DFT results

AlCu7(111) slab (Fm-3m, no. 225), sites: 1
functional: RPA, on RPBE's structures
RPA adsorption energy of S: -1.40 eV

CeRh3 (Pm-3m), (111) surface, sites: 1
functional: RPA, on RPBE's structures
RPA adsorption energy of S: -3.00 eV